DFT-HSE06 run on In3Sn4 in C2/m finished: density of states N(E) averaged over approximately EF ± 0.2 eV = 0.421 states/eV per atom
DFT-PBEsol run on NbPd₂CoSi₄ in Pm finished: density of states N(E) averaged over approximately EF ± 0.2 eV = 0.372 states/eV per atom
AM05 run on Sc₂TaC₂ in C2/c, under biaxial strain of -3% in the (001) plane finished: density of states N(E) averaged over approximately EF ± 0.2 eV = 0.400 states/eV per atom
DFT-PBEsol run on SnGeCSi5 in P222, -3% uniaxial strain along [001] finished: density of states N(E) averaged over approximately EF ± 0.2 eV = 0.169 states/eV per atom, E(ε) − E(0) = 5.174 meV/atom, uniaxial stress (tension positive) = -2.749 GPa
OFR2 run on MnCo5Ga2 in I4/mmm, +2% biaxial strain in the (110) plane finished: density of states N(E) averaged over approximately EF ± 0.2 eV = 0.597 states/eV per atom, spin polarization near the Fermi level = -19.11 %, largest atomic spin magnetic moment = 3.061 μB
DFT (LDA) run on TiNb₄Mo in F4̄3m, constrained to the TiV₄Mo lattice finished: density of states N(E) averaged over approximately EF ± 0.2 eV = 0.743 states/eV per atom
r²SCAN+SOC run on MgNi₆Ga in P4/mmm finished: density of states N(E) averaged over approximately EF ± 0.2 eV = 0.610 states/eV per atom, largest atomic spin magnetic moment = 0.462 μB, maximum on-site orbital magnetic moment (absolute value) = 0.030 μB
DFT-r2SCAN run on MnFe2Ga3 in Cmmm finished: density of states N(E) averaged over approximately EF ± 0.2 eV = 0.603 states/eV per atom, spin polarization near the Fermi level = -36.81 %, largest atomic spin magnetic moment = 3.147 μB
DFT-r2SCAN run on Hf₃FeRh₂ in P4/mmm finished: density of states N(E) averaged over approximately EF ± 0.2 eV = 0.662 states/eV per atom, spin polarization near the Fermi level = 20.38 %, largest atomic spin magnetic moment = 1.667 μB
vdW-DF2 run on Ti₂NbHfSi₄ in Pmmm finished: density of states N(E) averaged over approximately EF ± 0.2 eV = 0.595 states/eV per atom
DFT-r2SCAN run on AuCuSO in R3m finished: density of states N(E) averaged over approximately EF ± 0.2 eV = 0.529 states/eV per atom, avg. Fermi velocity vF = 3.163 10⁵ m/s
DFT-r2SCAN run on VMn₂GaO₆ in R3, under biaxial strain of +0.8% in the (0001) plane finished: density of states N(E) averaged over approximately EF ± 0.2 eV = 0.258 states/eV per atom, spin polarization near the Fermi level = 100 %, largest atomic spin magnetic moment = 4.150 μB, E(ε) − E(0) = 1.362 meV/atom, average in-plane stress (tensile positive) = 2.708 GPa
vdW-DF3-opt2 run on Ir5GaAl4 in P4/mmm, +3% shear strain between [110] and [001] finished: density of states N(E) averaged over approximately EF ± 0.2 eV = 0.307 states/eV per atom
DFT-r2SCAN run on Hf₄Zr₂FeAs₂ in Amm2, uniaxial strain ∥ [010]: -1% finished: density of states N(E) averaged over approximately EF ± 0.2 eV = 0.816 states/eV per atom, E(ε) − E(0) = 1.196 meV/atom, uniaxial stress (tension positive) = -1.659 GPa
OFR2 run on Hf₂V₃Rh in R3̄m finished: density of states N(E) averaged over approximately EF ± 0.2 eV = 0.612 states/eV per atom
DFT-PBEsol run on TiCo2P2 in I4/mmm, on the lattice of ZrCo2P2 finished: density of states N(E) averaged over approximately EF ± 0.2 eV = 0.651 states/eV per atom, spin polarization near the Fermi level = 15.06 %, largest atomic spin magnetic moment = 0.464 μB, MCA energy (positive for easy-axis anisotropy) = 0.013 meV/atom, magnetocrystalline anisotropy energy per unit volume (positive values favor an easy axis) = 0.173 MJ/m³, orbital magnetic moment of the most magnetic element = 0.016 μB
TPSS run on LaCuO₃ in Pm3̄m finished: density of states N(E) averaged over approximately EF ± 0.2 eV = 0.227 states/eV per atom
DFT-r2SCAN run on Ca₃Cu₂O₅ in Immm, under biaxial strain of +1% in the (010) plane finished: density of states N(E) averaged over approximately EF ± 0.2 eV = 0.231 states/eV per atom, E(ε) − E(0) = 1.485 meV/atom, average in-plane stress (tensile positive) = 2.249 GPa
LAK run on VO in P-62m finished: density of states N(E) averaged over approximately EF ± 0.2 eV = 0.645 states/eV per atom, spin polarization near the Fermi level = 80.39 %, largest atomic spin magnetic moment = 1.232 μB
DFT-PBEsol run on CdAu₅Zn₂ in I4/mmm finished: density of states N(E) averaged over approximately EF ± 0.2 eV = 0.304 states/eV per atom
DFT-PBEsol run on ordered Hf₀.₅Ti₂.₅Sn₂ in P4/m, under biaxial strain of -0.75% in the (001) plane finished: density of states N(E) averaged over approximately EF ± 0.2 eV = 0.916 states/eV per atom, E(ε) − E(0) = 1.760 meV/atom, average in-plane stress (tensile positive) = -1.605 GPa
r²SCAN-L run on Ti₂SiN in R3̄m finished: density of states N(E) averaged over approximately EF ± 0.2 eV = 0.694 states/eV per atom, avg. Fermi velocity vF = 3.921 10⁵ m/s
AM05 run on Ta₄Mo in I4/m finished: density of states N(E) averaged over approximately EF ± 0.2 eV = 1.040 states/eV per atom
DFT (LDA) run on RhCu₃Al₃ in R3m finished: density of states N(E) averaged over approximately EF ± 0.2 eV = 0.396 states/eV per atom
SOGGA run on Ti₄Pd₃Pt in Fmm2 finished: density of states N(E) averaged over approximately EF ± 0.2 eV = 1.119 states/eV per atom
LDA (VWN) run on PtPd2Zn6 in C2/m, -2.25% biaxial strain in the (001) plane finished: density of states N(E) averaged over approximately EF ± 0.2 eV = 0.266 states/eV per atom
DFT-r2SCAN run on Ti₂Cu₃ in P4/nmm, under biaxial strain of +2.4% in the (001) plane finished: density of states N(E) averaged over approximately EF ± 0.2 eV = 0.347 states/eV per atom, spin polarization near the Fermi level = -5.60 %, largest atomic spin magnetic moment = 0.324 μB, E(ε) − E(0) = 10.85 meV/atom, average in-plane stress (tensile positive) = 5.299 GPa
DFT-HSE06 run on Sn₃Te₄ in R3̄m finished: density of states N(E) averaged over approximately EF ± 0.2 eV = 0.181 states/eV per atom
mBEEF run on CoIrGe₂ in P2₁, +1.6% uniaxial deformation along [001], cell otherwise fixed finished: density of states N(E) averaged over approximately EF ± 0.2 eV = 0.326 states/eV per atom
DFT-PBEsol run on PtAg₃Ga₄ in R3 finished: density of states N(E) averaged over approximately EF ± 0.2 eV = 0.376 states/eV per atom
DFT (LDA) run on HfCuIr₂Co₂Al₂ in P4̄m2 finished: density of states N(E) averaged over approximately EF ± 0.2 eV = 0.378 states/eV per atom
rSCAN run on Pd₃In in Pm3̄m, ε_biax = +3.6% in the (110) plane, all other strains zero finished: density of states N(E) averaged over approximately EF ± 0.2 eV = 0.792 states/eV per atom, avg. Fermi velocity vF = 3.520 10⁵ m/s, E(ε) − E(0) = 41.28 meV/atom, average in-plane stress (tensile positive) = 10.40 GPa